First-principles data

Be2HgTe3 (Pmn2_1) by r2SCAN+rVV10 => formation energy -0.33 eV atom⁻¹
Ac2BiO2 (I4/mmm) by DFT (r2SCAN) => formation energy -2.88 eV atom⁻¹
RaS4Se3 (P3) by r2SCAN+rVV10 => formation energy -0.55 eV atom⁻¹
BeTa2Sb2O9 (C2/c) by DFT (r2SCAN) => formation energy -2.45 eV atom⁻¹